Compound	Symmetry	System	Method	Remark	Result
orthorhombic MgCdZn$_4$Se$_2$Te$_4$	No. 21	-	HSE	-	heat of formation -0.73 eV atom⁻¹
AuIn2	Fm-3m	-0.8% uniaxial strain along [111]	HISS	-	density of electronic states g(E) within roughly 0.2 eV on either side of the Fermi level 0.286 states/eV per atom; average band velocity magnitude at E$_F$ 14.26 10⁵ m/s; E$_{strained}$ − E$_{unstrained}$ 0.518 meV/atom; uniaxial tensile stress (negative in compression) -0.935 GPa
tetragonal Mg$_6$LaTi	No. 123	-	GGA-PBEsol	not the ground state	c$_{13}$ 29.99 GPa; c$_{33}$ 59.63 GPa; c$_{44}$ 43.81 GPa; ν$_H$ 0.219; polycrystalline longitudinal sound velocity 5.129 km/s; v$_t$ (polycrystal) 3.077 km/s
tetragonal CuIn$_2$PSe$_2$	No. 119	-	HSE	-	mean atomic volume 25.1 Å3/atom
tetragonal CsSrP	No. 129	-	GGA-PBEsol	-	heat of formation -0.74 eV atom⁻¹
trigonal ordered Rb$_{0.5}$K$_{0.5}$CdSb	No. 164	-	HSE	-	computed smallest valence-to-conduction band gap at the same k-point 0.742 eV
orthorhombic ScMoN$_3$	No. 40	+4.5% (100) biaxial strain	HSE	-	computed smallest valence-to-conduction band gap at the same k-point 2.407 eV; E$_{strained}$ − E$_{unstrained}$ 26.93 meV/atom; average of the two in-plane principal stresses (tension taken as positive) 5.781 GPa
cubic BeNbOsGa	No. 216	-	GGA-PBEsol	-	mean atomic volume 13.7 Å3/atom
Na2ZnSnSeS3	Cm	-	B1WC	-	computed bandgap 2.07 eV
tetragonal LaTa$_2$Ir$_2$	No. 139	-	PET-MAD-S 1.6 (machine-learned potential)	-	lowest optical phonon frequency at Γ (imaginary shown as negative) 79.08 cm^-1
cubic KSbF$_6$ (potassium hexafluoroantimonate)	No. 225	-	PET-MAD-S 1.6 (machine-learned potential)	without LO-TO splitting	highest optical phonon frequency at Γ 644 cm^-1
Ta5Rh	P4/mmm	+2% biaxial strain in the (001) plane	r²SCAN	-	mean atomic volume 17.6 Å3/atom